Computed values

[PBEsol] niobium subcarbide in P-3m1, N as a dilute alloying solute: solution energy of N on the C site = -3.02 eV, heat of solution of nitrogen on the carbon sublattice at the solubility limit = 0.19 eV, relaxation volume of N on the C site = -0.6 Å3
[r2SCAN] Sn₃Bi₂Se₆ in R-3m: clamped-ion permittivity ε∞ computed with the r2SCAN functional = 24.36
[r2SCAN+rVV10] chalcopyrite SnMgAs₂(211) in I-42d: surface formation energy = 0.8 J m⁻²
[r2SCAN+rVV10] SnOsSc₂ in P4/mmm: volume = 20 Å^3/atom
[an optimally tuned hybrid] KNd2AgS4 in Cmcm (remark: 4f levels left out): calculated energy band gap = 2.6 eV
[an independent-particle absorption spectrum (r2SCAN, shifted to HSE06's gap)] BiO(CH₄N₂)(CH₄PO₃N₂)(CH₅PO₃N₂)₂(OH)₂ in P1, gap: HSE06, wavelength: 589, thickness: 500: calculated absorption onset relative to the band gap = 0.05 eV, refractive index n (λ = 589 nm) = 1.73, birefringence (λ = 589 nm) = 0.238
[r2SCAN] Ba2Cu2HfSe5 in C2/m: mass density = 6.46 g/cm^3, energy above the convex hull of competing phases = -4 meV atom⁻¹, cohesive energy = 4.60 eV per atom
[a fit to the RPA's screening (on r2SCAN's bands)] GaGeSe in R-3m: inverse screening length μ = 1.19 Å⁻¹